Computed values

crystal, symmetry, functional, electron effective mass m* [m_e]
GaSeCl, "Pnnm, No. 58", r²SCAN+rVV10, 0.32
AlCrSbO6, "P4_2nm, No. 102", r²SCAN+U, 6.00